{"compound": "polar orthorhombic (Pca21) Hf₀.₅Zr₀.₅O₂ with Al on 6.25% of the cation sites and H on 3.12% of the anion sites", "system": "zero stress, one Hf₁₅Zr₁₅Al₂O₆₂H₂ SQS supercell, best unconstrained minimum-energy path found for switching 32 f.u.", "method": "HSE06 on r²SCAN+rVV10 geometries", "remark": "not checked against measurements", "ferroelectric switching energy barrier [meV per formula unit]": 39.4}
{"compound": "MgZnO₂ (Pmc2₁) with 12.5% In substitution for Zn (2.6×10²¹ cm⁻³)", "system": "chemically ordered alloy, periodic neutral impurities, r2SCAN lattice of the undoped host", "method": "DFT-r2SCAN", "remark": "the same calculation in HSE06 missed its lab check", "relative SOC correction to m_opt for the undoped host with rigid bands at the same electron concentration n [%]": 0.0}
{"compound": "near-interfacial oxygen vacancy in the HfO₂/Ge(001) system", "system": "0.4 Å into the amorphous HfO2 from interface 1, the upper (001) face of Ge against HfO2, total charge +2, reaction: H in the O vacancy + H on a nearby anion → the vacancy + H2", "method": "HSE06 + transition-state theory with a kT/h prefactor", "remark": "one path at one site in one model; not checked against measurements", "log10(k_forward [s⁻¹]), ZPE included, at 125 °C": -6.1, "log10(k_forward [s⁻¹]), ZPE included, at 400 °C": 1.9}
{"compound": "monoclinic ZrO2", "space_group": "P21/c", "system": "Si on Zr's site next to Si on Zr's site, charge -1, spin 1/2, about C1 symmetry, nucleus: Zr with 7 O at 2.07 to 2.26 Å, 3.37 Å from the atom with the most spin", "method": "DD-PBE0 on HSE06 geometries", "remark": "this charge is never the stable one", "atomic spin population (Voronoi partitioning) [electrons]": 0.121}
{"compound": "F-43m AlP containing 7.6×10²⁰ cm⁻³ of Mg_Al defects (3.12% of Al sites)", "system": "periodic neutral impurities, r2SCAN lattice of the undoped host, spin-orbit coupling neglected", "method": "LAK on r²SCAN geometries", "remark": "not checked against measurements", "Fermi level penetration into the valence band (rigid bands of the pure host, same hole density) [eV]": 0.129, "N(E_F) of the undoped host with rigid bands at the same hole concentration [per eV per cm³]": 8.6e+21}
{"compound": "Mg/Ru(101̄0) (single adatom)", "method": "r²SCAN+rVV10", "remark": "this method missed its lab check on metal adatoms; the slab's magnetism may be an artefact", "adsorption energy referenced to the isolated gas-phase atom (negative if bound) [eV]": -3.003}
{"compound": "2H-WSe2 (P63/mmc) with Sn on 4.17% of the W sites (6.7×10²⁰ cm⁻³)", "system": "bulk layered crystal, periodic array of neutral dopants, at the undoped r2SCAN+rVV10 lattice, site symmetry -6m2, no spin-orbit coupling", "method": "LAK on r²SCAN+rVV10 geometries", "remark": "not checked against measurements; another form is close in energy, and other methods may prefer it; the valence band edge is ill-defined", "minority-spin VB edge shift (doped − undoped), lowest split level [eV]": -0.221, "spectral weight of the lowest minority-spin level formed by the splitting of the top of the valence band [%]": 56, "doping-induced shift of the second-lowest level of the split valence band edge (minority spin) [eV]": 0.137, "spectral weight of the second-lowest minority-spin level derived from the valence-band edge [%]": 31}
{"compound": "OH-terminated α-cristobalite SiO₂(101) with 4.9 single Si-OH groups per nm²", "system": "band of the bend of OH bonded to Si (mixed with the Si-O stretch of OH bonded to Si; motion of the slab's own bonds; 2 modes per cell) at the reacting site before the step O-H* + HfCp(NMe2)3 → O-Hf(C5H5)(NMe2)2* + HNMe2, cell covering 1.6 square nanometres", "method": "DFT-PBEsol", "remark": "not checked against measurements", "surface-normal component of the infrared intensity per cell [km/mol]": 17}
{"compound": "Si(001)-(2×1):H surface (termination intact outside the sites involved)", "system": "band of the rock of GeH3 bonded to Ge (2 modes per cell) at the reacting site after the step GeH4(g) → GeH3* + H* (at the two atoms of one dimer (bare Si and bare Ge)), cell covering 2.4 square nanometres", "method": "r²SCAN+rVV10", "remark": "not checked against measurements; the product may have lower forms", "surface-normal component of the infrared intensity per cell [km/mol]": 1.2}
{"compound": "gaseous SiPhF3", "system": "name: trifluoro(phenyl)silane", "method": "binary-encounter-Bethe (BEB) theory on G0W0 levels//ωB97X-D3(BJ)", "remark": "not checked against measurements", "total electron-impact ionization cross section Q_ion(70 eV) [Å²]": 18.2, "total electron-impact ionization cross section Q_ion(100 eV) [Å²]": 18.3, "total electron-impact ionization cross section Q_ion(200 eV) [Å²]": 15.3, "total electron-impact ionization cross section Q_ion(500 eV) [Å²]": 9.35, "total electron-impact ionization cross section Q_ion(1000 eV) [Å²]": 5.77}
{"compound": "cubic yttrium(III) oxide", "system": "defect pair of an aluminum-for-yttrium substitution and a nitrogen-for-oxygen substitution (Al_Y–N_O), charge +3, C1 symmetry, atom: the defect's N, with 2 O, 1 Al and 2 Y as neighbours", "method": "DFT-r2SCAN", "highest single-atom vibrational wavenumber with all other atoms frozen [cm^-1]": 752, "Einstein-oscillator wavenumber ν̃_E for one atom vibrating along its second-stiffest axis in an otherwise rigid lattice [cm^-1]": 529, "Einstein-oscillator wavenumber ν̃_E for one atom vibrating along its axis of smallest force constant in an otherwise rigid lattice [cm^-1]": 473}
{"compound": "(100) crystal plane of beta-phase ZrF₄, as a surface", "system": "ligand transfer F* + TiCl4 → Cl* + TiFCl3, which hands Cl to a top Zr atom (originally bonded to 6 F; already with 1 Cl in place of as many F), simulation cell with a 1.54 nm² cross-section parallel to the surface", "method": "r²SCAN+rVV10", "ZPE correction to the activation energy from the adsorbed state [eV]": 0.00, "change in zero-point energy from the separated reactants to the transition state [eV]": 0.03, "zero-point energy correction to the pre-reaction adsorption energy [eV]": 0.03, "zero-point contribution to the reaction energy with reactants and products both at infinite separation [eV]": 0.00}
{"compound": "loss of one F atom from adsorbed MoF₅ to the Mo(110) surface, leaving MoF₄* and F*, at a C₂H₅ precoverage of 3.6 per nm²", "system": "1.12 nm² of surface per periodic cell", "method": "optB88-vdW//rev-vdW-DF2", "remark": "the same calculation in rev-vdW-DF2 missed its lab check on clean surfaces' barriers; it may split as it lands", "activation energy (E_a) relative to the adsorbed reactant state [eV]": 0.34}
{"compound": "ordered Hf₀.₅Zr₀.₅O₂", "space_group": "Pc", "system": "defect pair of a carbon-for-oxygen substitution and a tungsten-for-hafnium substitution (C_O–W_Hf), polar orthorhombic phase, Hf and Zr in alternate (001) planes, charge -1, spin 1/2, on the O site with 1 Hf and 2 Zr at a mean 2.11 Å, about C1 symmetry, nucleus: Zr with 6 O at 2.05 to 2.25 Å and 1 C at 2.22 Å, 3.17 Å from the atom with the most spin", "method": "r²SCAN on HSE06 geometries", "remark": "not checked against measurements", "C_Q(⁹¹Zr) [MHz]": 30.9}
{"compound": "monoclinic HfO2", "space_group": "P21/c", "system": "Mg on Hf's site, charge +1, 1 unpaired electron, no free-carrier scattering, 1e20 defects/cm³, averaged over directions", "method": "HSE06 (partly with r²SCAN force constants) + T-matrix and Boltzmann transport", "remark": "the same calculation in r2SCAN missed its lab check on dopants that give free carriers; the defect's scattering is probably a little low; leaves out scattering by the defect's spin or reorientation; the host's anharmonic force constants fit less well than usual", "κ_L (300 K, defect IFC perturbation only) [W m-1 K-1]": 8.74}
{"compound": "low-density non-crystalline InGaZnO₄ (mass density 5.24 g/cm³)", "system": "Ga atom (bonded to 4 O; 3.78 Å from the defect) at an O vacancy with one H 3.1 Å away (charge -1; as H on metal; the missing O was bonded to 1 In, 2 Ga and 1 Zn; the metals nearest to the vacant site are Zn at 1.6 Å, In at 2.0 Å, Ga at 2.3 Å, In at 3.2 Å and Ga at 3.4 Å)", "method": "DFT-r2SCAN", "remark": "such values missed their lab check; a learned potential made the glass; it may ionize in a larger cell; metals trap two of the electrons, and in HSE06 such forms are almost never as stable as charge +1", "nuclear quadrupole coupling constant C_Q of ⁷¹Ga [MHz]": 13.8, "electric-field-gradient (EFG) asymmetry η": 0.59}